{"formula": "monoclinic Ge2HfO6", "sg": "#15", "xc": "DFT-HSE06", "calculated band gap [eV]": 5.97}
{"formula": "InGa5N6", "sg": "P3m1", "xc": "DD-r²SCANH with spin-orbit coupling", "calculated band gap [eV]": 2.89}